Simulation summary

- cubic W in Pm-3n, +0.75% isotropic strain within the (001) plane: HSE06 calculated bandgap energy 0.0 eV; vs experiment: unstrained W (β, Pm-3n): band gap 0 eV (a metal, no gap)
- monoclinic yttrium zirconium carbide Y2ZrC3 in C2/m: HSE06 calculated bandgap energy 0.0 eV
- tetragonal beryllium tin antimonide BeSnSb2 in I-42d: rev-vdW-DF2 (remark: doubtful: the gap is so narrow that the bands may be crossed or inverted) calculated bandgap energy 0.0 eV
- Y2InAl in Amm2, on the lattice of Y2InSn: r2SCAN+rVV10 calculated bandgap energy 0.0 eV